1. hydroxylated m-HfO₂(1̄11) with terminal and bridging OH coverages of 2.3 and 2.3 nm⁻², surface O atom (bonded to 2 Hf, and to S of the adsorbate; 0.9 Å below the adsorbate-free surface's top heavy atom) beside adsorbed atomic S, coverage 0.76 per nm²: PBEsol ΔSCF on r²SCAN+rVV10 geometries (remark: its lab check passed, but had no case like this; a bond of the surface opens) O 1s binding energy (referenced to the vacuum level of the adsorbate-free surface, calibrated to one measured line) 536.83 eV, ΔBE(O 1s) vs. the substrate peak 1.48 eV
2. (101) face of alpha-cristobalite SiO₂ carrying 4.9 hydroxyls per square nanometre as single silanols, surface O atom (bonded to H and Si, and to Co of the adsorbate; donating an H bond to O; 0.3 Å below the adsorbate-free surface's top heavy atom) beside the adsorbed product of the step Co(CO)3(NO) → Co(CO)2(NO)* + CO, coverage 0.61 per nm²: HSE06 ΔSCF on r²SCAN+rVV10 geometries (remark: its lab check passed, but had no case like this; the product may have lower forms) O 1s binding energy (referenced to the vacuum level of the adsorbate-free surface, calibrated to one measured line) 539.06 eV, ΔBE(O 1s) vs. the substrate peak 1.11 eV